DFT results

At the RPBE on rescaled PBEsol geometries level, a free-standing [100] NW (diameter 0.59 nm) of Co (No. 225) (9 atoms per period) (remark: not checked against measurements) shows an E − E<sub>bulk</sub> per atom at 0 K of 1.136 eV atom⁻¹ and an energy relative to bulk, normalised to the nominal surface area (T = 0 K) of 2.44 J m⁻².
According to PBE0-D3(BJ)//ωB97X-D3(BJ), the gas-phase dissociative electron attachment e⁻ + ScCl2(NEtMe) → ScCl(NEtMe)⁻ (rearranged) + Cl (remark: not checked against measurements) has a thermodynamic energy threshold E<sub>thr</sub> at 0 K of 4.54 eV.